DFT results

[r2SCAN+rVV10] perovskite-phase PbTiO3 with Zr occupying 1 of the Ti sites in 8 formula units, space group P4mm, zero stress (remark: not checked against measurements; functionals give different forms of the perovskite cell): Δr_max(O) from the ideal site = 0.16 angstrom